Calculated properties

CsCl-type OsSi was studied in GGA-PBE, where its density of states within about 0.2 eV of the Fermi level equals 0.145 states/eV per atom and its energy relative to the P213 structure equals 15.37 meV/atom.

Within GGA-PBEsol, LuNi2B2Si [I4/mmm] is found to have a density of states within about 0.2 eV of the Fermi level of 0.350 states/eV per atom, a Drude plasma energy (mean over directions) of 4.781 eV, a Drude plasma energy (in the basal plane) of 4.754 eV, a Drude plasma energy (along c) of 4.835 eV, a resistivity times mean free path, ρλ (mean over directions) of 12.56 10⁻¹⁶ Ω m² and a resistivity times mean free path, ρλ (in the basal plane) of 12.81 10⁻¹⁶ Ω m².

Hf2CSi [Pmmn] (at 3 GPa) was studied in DFT-LDA, where its density of states within about 0.2 eV of the Fermi level equals 0.268 states/eV per atom.

Within SCAN, TaNbC2 [P-6m2] is found to have a density of states within about 0.2 eV of the Fermi level of 0.410 states/eV per atom and a mean Fermi velocity of 6.503 10⁵ m/s.